First-principles data

- amorphous InGaZnO4 (cooled at 270 K/ps), In atom (bonded to 5 O and 1 H; to 6 O without the defect; 2.30 Å from the defect) at an O vacancy holding one H (charge +1; as H on metal; the missing O was bonded to 2 In, 1 Ga and 1 Zn; nearest metals Ga at 1.8 Å, In at 2.2 Å, In at 2.3 Å, Zn at 2.4 Å and In at 3.6 Å): r2SCAN meta-GGA (remark: such values missed their lab check, which had only other elements; a learned potential made the glass) nuclear quadrupole interaction constant C_Q(¹¹⁵In) 213 MHz, EFG asymmetry parameter η 0.20